We ran transition-state theory on r²SCAN+rVV10 on (dimethylamino)trimethylsilane adsorbed on aminated m-HfO2(001) slab carrying bridge-bonded NH2 (3.8 nm⁻²) and bridge-bonded OH (3.8 nm⁻²) (cell footprint 1.06 nm², gas pressure set to 10 Pa) (remark: not checked against measurements; the slab has a lower form) and found that its base-10 logarithm of the equilibrium fractional coverage of the intact adsorbate at 250 °C, without reactions is -7.2.

When the elementary step HF(ads) → F(ads) + H(ads) on the Si-terminated (011) surface of MnP-type RhSi (axes b < a < c) is calculated with rev-vdW-DF2 (remark: not checked against measurements), the reaction energy with each species adsorbed separately is -1.58 eV.

When interstitial O2 in amorphous In-Zn-O (In:Zn = 5:1) (at a site beside a void where it rests at charge 0 as a triplet O2 molecule, with O bonded to In at 2.64 Å, and O bonded to In at 2.47 Å) is calculated with HSE06 (remark: a learned potential made the glass; not checked against measurements, and a related check on crystals missed; one site in one model; includes a lasting rearrangement of the glass), the effective correlation energy U_eff is 0.67 eV.

We ran harmonic transition-state theory on RPBE//rev-vdW-DF2 on the reaction NH3* + F* → NH2* + HF* on Rh(111) precovered with 6.0 N per nm² (1.01 nm² cell) (remark: the layer has a lower arrangement that the search missed; a lower minimum lies just before the saddle) and found that its common logarithm of the rate constant of the forward reaction in s⁻¹ per site, at 200 °C and unit coverages is 3.8, its common logarithm of the rate constant of the forward reaction in s⁻¹ per site, at 300 °C and unit coverages is 5.4 and its common logarithm of the rate constant of the forward reaction in s⁻¹ per site, at 400 °C and unit coverages is 6.4.

When Al/Co-terminated CoAl(110) with adsorbed BBB is calculated with RPBE//rev-vdW-DF2 (remark: the same calculation in rev-vdW-DF2 missed its lab check), the formation energy relative to BH3(g) and H2(g) is -2.02 eV.

We ran HSE06 on hexagonal SrAu5 in P6/mmm (after r2SCAN structural relaxation) and found that its specific Sharvin conductance, (0001) plane is 0.698 ×10¹⁵ S/m², its specific Sharvin conductance, (10-10) plane is 0.471 ×10¹⁵ S/m², its specific Sharvin conductance, (11-20) plane is 0.485 ×10¹⁵ S/m² and its specific Sharvin conductance, (10-11) plane is 0.642 ×10¹⁵ S/m².

When wz-GaN with a cation-site Sc concentration of 8.33% (biaxially strained (+3%) (0001) film, single Ga44Sc4N48 SQS, coherent polarization reversal through the layered hexagonal phase) is calculated with HSE06 on r²SCAN+rVV10 geometries, the computed bandgap energy (at the transition state) is 2.87 eV.

When a N_Si center in zinc blende Si0.5Ge0.5 (alloy with ordered site occupancies, energetically preferred defect structure taken separately for each charge) is calculated with r2SCAN (remark: the same atoms are lower as another defect; not checked against measurements), the lowest of the three principal elastic dipole components, charge -1, Fermi level pinned to the VBM (positive = lattice dilation) is -15.3 eV, the intermediate principal value of the force dipole tensor (elastic dipole, positive for dilation of the crystal) in the -1 charge state, E_F at the valence band top is -15.3 eV and the highest principal component of the elastic dipole tensor, P_max (charge state -1, Fermi level at the valence band maximum, positive for expansion of the host) is 3.9 eV.

We ran r²SCAN+rVV10//rev-vdW-DF2 on SiHI3* → SiI3* + H* on the Si-terminated tetragonal WSi2(112) surface (remark: the same calculation in rev-vdW-DF2 missed its lab check; a pose with a barely broken bond is lower; further bonds break past the saddle) and found that its E_a from the adsorbed reactant is 0.24 eV.

When one N2 molecule in amorphous SiBCN with 8% H (modelled as Si28B24N54C8H10) (at one cell's bottleneck, in a ring of 3 Si, 4 B, 1 C and 6 N atoms, centred 1.4 Å from the nearest atom of the undisturbed glass, closest contact N to H 1.91 Å, at the transition state) is calculated with r²SCAN+rVV10 (remark: the glass is a bond-switching model; for the intact gas, which may also react with the glass), the rigid-host harmonic ω_max of the guest is 2450 cm-1, the harmonic vibrational frequency of the guest's 2nd highest mode with the glass atoms frozen is 360 cm-1, the harmonic vibrational frequency of the guest's 3rd highest mode with the glass atoms frozen is 290 cm-1, the ω_harm of the guest (4th highest mode, fixed host) is 240 cm-1 and the ω_harm of the guest (5th highest mode, fixed host) is 210 cm-1.

When the reaction cyclo[CH2CH2CHCHCH]* → CpH* + H* on Al/Sc-terminated Al3Sc(111) is calculated with RPBE//rev-vdW-DF2 (remark: not checked against measurements), the reaction energy with each species adsorbed separately is 0.02 eV.

When the electron-induced loss of a singly charged chlorine cation from gas-phase SnCl4 leaving neutral SnCl3 and 2 free electrons is calculated with ωB97M-V//ωB97X-D3(BJ) (remark: not checked against measurements), the minimum energy thermochemically required for the reaction at 0 K is 16.54 eV.